* CdSn4Se5 (100) surface [I4/m, no. 87], 18.6 Å slab: r2SCAN mean distance to the nearest neighbour 2.738 Å, distance between the film's outermost nuclei 18.53 Å, shortest distance between two atoms 2.652 Å
* Y5Pd4Ga (110) surface [P4/mmm, no. 123], 9.8 Å slab: r2SCAN mean distance to the nearest neighbour 2.886 Å, distance between the film's outermost nuclei 7.560 Å, shortest distance between two atoms 2.800 Å
* GaAl4As5 (100) surface [I-4m2, no. 119], 6.0 Å slab: HSE06 mean distance to the nearest neighbour 2.441 Å, distance between the film's outermost nuclei 4.487 Å, shortest distance between two atoms 2.422 Å
* MgHf2Ni2, thin film exposing the (100) face, roughly 7 angstroms thick, using the ordered phase's crystallographic axes, outermost hafnium atoms replaced by titanium: PBEsol mean distance to the nearest neighbour 2.483 Å, height between the outermost atoms 5.263 Å, distance from a replaced site to the nearest atom of the rest of the film 2.349 Å
* MoReS3Se [Cm], sheet, 3 layers: r2SCAN+D3(BJ) mean distance to the nearest neighbour 2.400 Å, height between the outermost atoms 15.93 Å, mean spacing of the layers 6.276 Å
* Ti2Sn2SSe7 [Cm, no. 8], two-dimensional crystal, layer count 1: r2SCAN+D3(BJ) mean distance to the nearest neighbour 2.560 Å, height between the outermost atoms 3.127 Å, lattice constant a 6.527 Å, lattice constant b 7.242 Å
* Cd3S2Se (010) surface [Cc, no. 9], 10.9 Å slab: HSE06 mean distance to the nearest neighbour 2.514 Å, distance between the film's outermost nuclei 9.215 Å, shortest distance between two atoms 2.422 Å
* VMnAl2 (110) surface [F-43m, no. 216], 8.3 Å slab: r2SCAN (remark: doubtful) mean distance to the nearest neighbour 2.531 Å, distance between the film's outermost nuclei 6.982 Å, shortest distance between two atoms 2.507 Å
* Zr2MoN3 [C2/m], (100) surface, 11.4 Å film: r2SCAN mean distance to the nearest neighbour 2.156 Å, distance between the film's outermost nuclei 9.879 Å, shortest distance between two atoms 2.041 Å
* RhSb, thin film exposing the (001) face, thickness ~10 Å, As replacing the outermost Sb atoms: PBEsol mean distance to the nearest neighbour 2.550 Å, height between the outermost atoms 7.925 Å, distance from a replaced site to the nearest atom of the rest of the film 2.495 Å
* Zn2CdS3 (110) surface [Cmc21, no. 36], 11.7 Å slab: r2SCAN mean distance to the nearest neighbour 2.330 Å, distance between the film's outermost nuclei 10.06 Å, shortest distance between two atoms 2.242 Å
* NbRu3Ge2 (101) surface [P4/mmm, no. 123], 5.7 Å slab: r2SCAN mean distance to the nearest neighbour 2.518 Å, distance between the film's outermost nuclei 4.658 Å, shortest distance between two atoms 2.495 Å
* Fe2Co2Al [R-3m], (0001) surface, 12.4 Å film: PBEsol mean distance to the nearest neighbour 2.367 Å, distance between the film's outermost nuclei 11.14 Å, shortest distance between two atoms 2.310 Å
* MoCo8 (001) surface [I4/mmm, no. 139], 3.5 Å slab: PBEsol mean distance to the nearest neighbour 2.324 Å, distance between the film's outermost nuclei 1.637 Å, shortest distance between two atoms 2.307 Å
* YNiZn3 (010) surface [P21/m, no. 11], 4.0 Å slab: PBEsol mean distance to the nearest neighbour 2.458 Å, distance between the film's outermost nuclei 2.515 Å, shortest distance between two atoms 2.405 Å
* Hf6CuTe2 [P-62m], (10-10) surface, 13.0 Å film: r2SCAN mean distance to the nearest neighbour 2.783 Å, distance between the film's outermost nuclei 11.21 Å, shortest distance between two atoms 2.591 Å
* half-Heusler ZrIrAs [F-43m], (110) surface, 12.9 Å film: r2SCAN mean distance to the nearest neighbour 2.588 Å, distance between the film's outermost nuclei 10.90 Å, shortest distance between two atoms 2.480 Å
* CoNiSi2 (100) surface [P21, no. 4], 4.4 Å slab: r2SCAN mean distance to the nearest neighbour 2.264 Å, distance between the film's outermost nuclei 2.795 Å, shortest distance between two atoms 2.244 Å
* Ti2Rh [Cmcm], (001) surface, 6.5 Å film: r2SCAN mean distance to the nearest neighbour 2.588 Å, distance between the film's outermost nuclei 4.553 Å, shortest distance between two atoms 2.526 Å
* YbCu2Si2, (100) film, about 8 Å thick, with Ag for the outermost Cu: PBEsol mean distance to the nearest neighbour 2.459 Å, height between the outermost atoms 6.286 Å, distance from a replaced site to the nearest atom of the rest of the film 2.400 Å
* Ba4Bi2O [I4mm], (100) surface, 13.0 Å film: r2SCAN mean distance to the nearest neighbour 2.997 Å, distance between the film's outermost nuclei 11.12 Å, shortest distance between two atoms 2.580 Å
* Ca2ScO3 (001) surface [Immm, no. 71], 19.7 Å slab: r2SCAN mean distance to the nearest neighbour 2.259 Å, distance between the film's outermost nuclei 18.59 Å, shortest distance between two atoms 2.028 Å
* tungsten digermanide (WGe2) [I4/mmm, no. 139], (101) face, 12.3 Å slab: r2SCAN mean distance to the nearest neighbour 2.644 Å, distance between the film's outermost nuclei 11.26 Å, shortest distance between two atoms 2.613 Å
* Hf2AsP (10-10) surface [R-3m, no. 166], 5.3 Å slab: PBEsol mean distance to the nearest neighbour 2.526 Å, distance between the film's outermost nuclei 4.465 Å, shortest distance between two atoms 2.385 Å